When unstrained SiC (α, P63mc) is measured, the hole mass is 1 m_e (weighted average). When 15R-SiC [R3m, No. 160] (-1.5% biaxial strain in the (0001) plane) is calculated with GFN1-xTB (tight binding), the harmonic average of the effective mass of holes over crystal directions is 1.014 m0, the E$_{strained}$ − E$_{unstrained}$ is 8.062 meV atom⁻¹ and the ⟨σ$_∥$⟩ (tension positive) is -7.774 GPa.
We ran DFT-LDA on GaAlAsSb [I212121] and found that its harmonic average of the effective mass of holes over crystal directions is 0.131 m0, its G$_{VRH}$ is 38.07 GPa, its modulus of elasticity (Hill average) is 95.36 GPa, its Poisson's ratio (Voigt–Reuss–Hill average) is 0.252 and its Vickers hardness predicted by an empirical model is 5.749 GPa.
When TaNbO$_5$ [Pm, No. 6] (+2% uniaxial strain along [100]) is calculated with rev-vdW-DF2, the harmonic average of the effective mass of holes over crystal directions is 1.987 m0.
When ZrO2 [Pca21] is calculated with mBJ, the harmonic average of the effective mass of holes over crystal directions is 2.181 m0.
When InAlN$_2$ [Cm, No. 8] (+1.2% uniaxial strain along [010]) is calculated with r2SCAN meta-GGA, the harmonic average of the effective mass of holes over crystal directions is 0.527 m0, the E$_{strained}$ − E$_{unstrained}$ is 1.337 meV atom⁻¹ and the uniaxial stress σ (positive in tension) is 2.745 GPa.
We ran WC on Ba$_2$ZrSnO$_6$ [P4/mmm, No. 123] (remark: doubtful) and found that its harmonic average of the effective mass of holes over crystal directions is 1.152 m0.
When YSc$_2$InN$_4$ [I4/mmm, No. 139] (on the lattice of YSc2GaN4) is calculated with r2SCAN meta-GGA, the harmonic average of the effective mass of holes over crystal directions is 0.599 m0.
We ran GLLB-SC on SnSi$_4$Ge$_5$ [I$\bar{4}$, No. 82] (-0.5% uniaxial strain along [001]) and found that its harmonic average of the effective mass of holes over crystal directions is 0.144 m0.